Simulation summary

ordered Mg0.8Cd0.2S in No. 119 | GGA-PBEsol | signed birefringence (nε − nω) -0.011
Cu6AgSi in No. 187 | r²SCAN | ρph(300 K) in the ab plane 9.960 micro-ohm cm | phonon resistivity ρph parallel to c at room temperature 5.403 micro-ohm cm | electron-phonon coupling parameter 0.264 | electron mean free path at room temperature 16.30 nm
Al4Se3S3 in Cm, +1% uniaxial strain along [001] | HSE06+D3(BJ) (remark: without LO-TO splitting) | highest optical phonon frequency at Γ 525 cm⁻¹
AgNi7 in No. 225, at the lattice parameters of Pd7Ag | HSE | spin polarization ratio near the Fermi energy -5.15 % | maximum local spin moment 0.902 μB
TiCd2Sn in P4/mmm | GGA-PBEsol | ΘD (elastic) 273.9 K
Y2Ga2AlN5 in R-3m, on the lattice of Y2Sc2AlN5 | GGA-PBEsol (remark: without LO-TO splitting) | highest optical phonon frequency at Γ 614 cm⁻¹
AuAg3O2 in No. 166 | HSE | computed direct gap Eg,dir 1.601 eV
CdCaAsH in No. 186, under uniaxial strain of +1.5% in the [11-20] direction, other dimensions fixed | r2SCAN+D3(BJ) (remark: without LO-TO splitting) | highest optical phonon frequency at Γ 1371 cm⁻¹